DFT-r2SCAN predicts that interstitial Ni in α-Al2O3 (R-3c) (charge 0, atom: Al with 5 O at 1.77 to 2.05 Å and 1 Ni at 2.15 Å, 2.2 Å from the defect) has a ground-state Bader charge of Al of 2.46 e and a Bader charge difference Δq of Al (defective minus pristine crystal) of -0.06 e. r²SCAN on r²SCAN+rVV10 geometries predicts that a surface Al atom (bonded to 3 N, and to O of the adsorbate; level with the adsorbate-free surface's top heavy atom; Al-N 1.80 to 1.90 Å, Al-adsorbate O 1.86 Å) beside reacted acetic acid (split into C2H3O2 (on Al) and H (on N)) on bare AlN (10-10) substrate (coverage 1.08 per nm²) (remark: other products may be lower) has a ground-state Bader charge of Al of 2.42 e and a Bader charge of Al with the core hole (hole charge included) of 2.75 e. r²SCAN on r²SCAN+rVV10 geometries gives a surface Al atom (bonded to 6 Ni and 4 Al, and to C of the adsorbate; 0.1 Å below the adsorbate-free surface's top heavy atom; one of 2 alike) beside intact adsorbed C2H2 on bare NiAl (110) substrate (coverage 1.08 per nm²) a ground-state Bader charge of Al of 1.87 e and a Bader charge of Al with the core hole (hole charge included) of 0.46 e. DFT-r2SCAN gives an added Al atom in a-HfSiO4 (charge +1, mean over cells' lowest sites) (remark: a learned potential made the glass) a Bader effective charge of Al, positive for electron loss of 2.58 e and a spin moment of the whole cell (N↑ − N↓) of 0 Bohr magnetons. r²SCAN on r²SCAN+rVV10 geometries gives an Al atom (in C2H6Al; bonded to 2 C, and to Ge of the surface) of reacted AlMe3 (split into C2H6Al (on Ge) and CH3 (on Si)) on (2×1)-reconstructed Si0.5Ge0.5(100) with each dimer atom capped by a single H (coverage 0.82 per nm²) (remark: one random arrangement of the alloy; other products may be lower) a ground-state Bader charge of Al of 2.16 e, a Bader charge of Al with the core hole (hole charge included) of 1.68 e and a Bader electrons gained by the adsorbate upon core-hole creation (overestimates the charge transfer) of 0.94. DFT-r2SCAN predicts that an added Al atom in a-MgSiO3 (charge +3, mean over cells) (remark: a learned potential made the glass) has an atoms-in-molecules charge of Al in the pre-migration state of 2.59 e, an initial-state total magnetic moment for migration of 0 Bohr magnetons, a nearest-neighbor distance of Al in the initial state of migration of 1.76 Å and a strain energy of the glass in the initial state of migration of 7.84 eV. DFT-r2SCAN predicts that Al on Mo's site at the top of the slip by 1/2[1-11] on (110) in Mo (Im-3m) has a Bader charge on Al at the site closest to the fault plane of 1.04 e, a d_NN(Al), site closest to fault plane of 2.708 Å, a Bader charge of Al far from the fault of 1.03 e, a d_NN(Al) far from the fault of 2.759 Å and a relaxation volume at a bulk-like site far from the fault plane of -1.3 Å³. DFT-r2SCAN predicts that substitutional Al on the Ti site at the coherent (111) twin boundary with the mirror plane on the cation layer in TiN (Fm-3m) has a Bader charge on Al at the site closest to the fault plane of 2.50 e, a d_NN(Al), site closest to fault plane of 2.115 Å, a Bader charge of Al far from the fault of 2.54 e, a d_NN(Al) far from the fault of 2.04 Å and a relaxation volume at a bulk-like site far from the fault plane of -2.0 Å³. DFT-r2SCAN gives an added Al atom (bonded to 4 O at 1.80 to 1.85 Å; 3.1 Å into the orthorhombic Hf0.5Zr0.5O2 from the electrode's outer plane that the polarization points towards) at Al on Zr's site (3.1 Å into the orthorhombic Hf0.5Zr0.5O2 from the electrode's outer plane that the polarization points towards) in a stack of orthorhombic Hf0.5Zr0.5O2 MIM structure (W(001) electrodes, O excess of 6.0 atoms/nm²) (remark: one small model of the interface; the stack has a lower, rebuilt form) a ground-state Bader charge of Al of 2.58 e and a core-hole-induced increase in on-site electron occupation for bands within about 1 eV of E_F of 0.01. DFT-r2SCAN gives an added Al atom in a-Ni50Zr50 (relaxed from the largest voids, mean over sites) (remark: a learned potential made the glass) a QTAIM charge of Al at the equilibrium position of 0.64 e, an atoms-in-molecules (AIM) volume of Al at its stable site of 13.0 Å³, an Al magnetic moment at the energy minimum of 0.0 Bohr magnetons and a d_min(Al–X) at rest, X = any neighbouring atom of 2.40 Å. DFT-r2SCAN predicts that substitutional Al on the Ti site at a stacking fault on the (001) plane in TiSi2 (Fddd) (with a shift of 1/4[110], axes b < a < c) has a Bader charge on Al at the site closest to the fault plane of 1.81 e, a d_NN(Al), site closest to fault plane of 2.608 Å, a Bader charge of Al far from the fault of 1.90 e, a d_NN(Al) far from the fault of 2.592 Å and a relaxation volume at a bulk-like site far from the fault plane of 1.0 Å³. r²SCAN on r²SCAN+rVV10 geometries predicts that an Al atom (bonded to 3 F, and to O of the surface) of intact adsorbed AlF3 on α-cristobalite SiO2(101) with 4.9 single silanols per nm² (coverage 0.61 per nm²) has a ground-state Bader charge of Al of 2.51 e, a Bader charge of Al with the core hole (hole charge included) of 3.07 e and a Bader electrons gained by the adsorbate upon core-hole creation (overestimates the charge transfer) of 0.14.